Sr2GeO2S2 (C2/m) / DFT-r2SCAN / ⟨dNN⟩ (Ge site, 2-fold coordination): 1.775 Å